DFT results

Task: estimate the r2SCAN+rVV10//rev-vdW-DF2 result for the reaction RhO(cod)* → RhO* + cod* on Rh(111) (cod: 1,5-cyclooctadiene) (remark: this method puts whole depositions too far uphill; the slab's lower magnetic state isn't used).
Answer: Δ$_{r}$E for separately adsorbed species 0.95 eV

Q: What does RPBE//rev-vdW-DF2 give for H$_{2}$* dissociation to 2 H* on Ir(111) pre-covered with 6.8 I atoms/nm² (surface cell area 1.03 nm²) (remark: not checked against measurements; an adsorbed state may be short-lived)?
A: The Δ$_{r}$E for separately adsorbed species is 0.28 eV.

Task: estimate the r2SCAN+rVV10//rev-vdW-DF2 result for the surface reaction HI(ads) + O(ads) → OH(ads) + I(ads) on Si-terminated PtSi(011) (b < a < c setting) (remark: not checked against measurements; the surface itself rearranges).
Answer: Δ$_{r}$E for separately adsorbed species -2.67 eV

Task: estimate the HSE06-D3(BJ)//r2SCAN+rVV10 with a ωB97M-V cluster correction result for the etch step (*Ge)2(*GeH)SiH + H(g) → (*Ge)(*GeH)SiH2 + *Ge• (H• breaking the Si-Ge back bond, from the Si side) on hydrogen-passivated Si$_{0.5}$Ge$_{0.5}$(100)-2×1 surface with a single H bonded to every dimer atom (at a site with one Si that starts bonded to H at 1.49, Ge at 2.38, Ge at 2.39 and Ge at 2.45 Å, whose 2.39 Å bond breaks, 1.22 nm² cell) (remark: not checked against measurements; one random arrangement of the alloy).
Answer: E$_{rxn}$ (product minus isolated reactants) -1.23 eV

Task: estimate the RPBE//r2SCAN+rVV10 result for the reaction SiMe3(NHSiMe3) → SiMe3* + NHSiMe3* (SiMe3(NHSiMe3) = hexamethyldisilazane) on bare Cu(111) (0.88 nm² cell) (remark: not checked against measurements).
Answer: reaction energy to the adsorbed products, relative to the separated reactants 1.84 eV

Q: What does r2SCAN+rVV10//rev-vdW-DF2 give for the elementary step Ti(CH$_{3}$)Cl$_{3}$* + SiH$_{3}$* → Ti(CH$_{3}$)Cl$_{2}$* + SiH$_{3}$Cl* on Si-terminated C54-TiSi$_{2}$(111) (remark: this method puts whole depositions too far uphill; a pose that displaces a surface atom is lower; a pose with a barely broken bond is lower)?
A: The Δ$_{r}$E for separately adsorbed species is 0.68 eV.

Q: What does optB88-vdW//rev-vdW-DF2 give for Ti(NH$_{2}$)Cl$_{3}$* → Ti(NH$_{2}$)Cl$_{2}$* + Cl* on N/Ti-terminated TiN(100) (remark: this method puts whole depositions too far uphill)?
A: The Δ$_{r}$E for separately adsorbed species is 1.03 eV.

Task: estimate the rev-vdW-DF2//r2SCAN+rVV10 result for the reaction [C6H5N]H* + MoO2Cl2 → [C6H5N]MoO2Cl* + HCl at a full inhibitor layer of aniline (bound by aniline → C6H6N* + ½ H2; 2.0 per nm²) on pristine Co(0001) (1.47 nm² supercell) (remark: not checked against measurements).
Answer: reaction energy to the adsorbed products, relative to the separated reactants -1.51 eV